Calculated properties

the reaction RuO4(g) + 4 CO(g) → Ru(s) + 4 CO2(g); CCSD(T) with measured sublimation enthalpies; reaction enthalpy at 298 K -9.43 eV
reaction Mo(PhEt)2(g) + 8 HCHO(g) → Mo(s) + 8 C2H2(g) + 8 CO(g) + 10 H2(g), PhEt: ethylbenzene; CCSD(T) with measured sublimation enthalpies; reaction enthalpy at 298 K 16.81 eV
the reaction Ir(EtCp)(chd)(g) + 29/2 O2(g) → Ir(s) + 13 CO2(g) + 11/2 H2(g) + 3 H2O(g), chd: 1,3-cyclohexadiene; CCSD(T) with measured sublimation enthalpies; reaction enthalpy at 298 K -62.73 eV
reaction Ni(tmeda)Cl2(g) + 3 SiH2Cl2(g) → NiSi2(s) + tmeda(g) + SiCl2(g) + 6 HCl(g), tmeda: tetramethylethylenediamine; CCSD(T) with measured sublimation enthalpies and rev-vdW-DF2's formation energy of the solid; reaction enthalpy at 298 K 4.56 eV
the reaction Rh(CH2CHCH2)3(g) + 9/2 N2H4(g) → Rh(s) + 9 HCN(g) + 12 H2(g); ωB97M(2) with measured sublimation enthalpies (remark: the same calculation in ωB97M-V missed its lab check); reaction enthalpy at 298 K 5.89 eV
reaction Rh(acac)(CO)2(g) + Al(C2H5)3(g) → RhAl(s) + CH3CCC(CH3)O(g) + CH3CHO(g) + 2 C2H4(g) + 2 CO(g) + 2 H2(g), acac: acetylacetonate; ωB97M-V with measured sublimation enthalpies and rev-vdW-DF2's formation energy of the solid (remark: this method missed its lab check); reaction enthalpy at 298 K 2.51 eV
reaction Sc(N(CH3)2)3(g) + 3/2 [AlCl3]2(g) + 3 H2(g) → Al3Sc(s) + 3 HCN(g) + 3 CH4(g) + 9 HCl(g); ωB97M-V with measured sublimation enthalpies and rev-vdW-DF2's formation energy of the solid (remark: this method missed its lab check); reaction enthalpy at 298 K 13.08 eV
reaction 3 MoH2Cp2(g) + SiH3CH3(g) → Mo3Si(s) + 31/5 CpH(g) + 12/5 H2(g); CCSD(T) with measured sublimation enthalpies and rev-vdW-DF2's formation energy of the solid; reaction enthalpy at 298 K -0.81 eV
reaction Co(acac)2(g) + 2/3 Si3H8(g) → CoSi2(s) + 3 C2H2(g) + 4 CO(g) + 20/3 H2(g), acac: acetylacetonate; ωB97M(2) with measured sublimation enthalpies and rev-vdW-DF2's formation energy of the solid (remark: the same calculation in ωB97M-V missed its lab check); reaction enthalpy at 298 K 8.75 eV